Computed values

Q: What does r2SCAN with semicore states give for an In atom (bonded to 5 O at 2.07 to 2.24 Å) in amorphous indium-zinc oxide (5:1 In:Zn) (quenched, defect-free, sample ID 6) (remark: such values missed their lab check, which had only other elements; a learned potential made the glass)?
A: The quadrupole coupling C_Q of ¹¹⁵In is 355 MHz.

Task: estimate the r2SCAN with semicore states result for an In atom (bonded to 6 O at 2.10 to 2.41 Å) in amorphous In-Ga-Zn oxide (In:Ga:Zn = 3:2:1) (defect-free, quenched sample 3) (remark: such values missed their lab check, which had only other elements; a learned potential made the glass).
Answer: quadrupole coupling C_Q of ¹¹⁵In -143 MHz